MoTi5(110) surface (space group P-1), d_slab = 10.5 Å by r2SCAN+SOC -> D(E) averaged from about 0.2 eV below to about 0.2 eV above EF 1.395 states/eV per atom
WTaS3Se (space group Pm), point defect Te_S (site 6 of 6), sublattice concentration 1/12 by SOGGA (remark: doubtful: the cells may differ in a second way, such as a distortion that only some of them made, so their differences needn't come from the stated change) -> D(E) averaged from about 0.4 eV below to about 0.4 eV above EF 0.453 states/eV per atom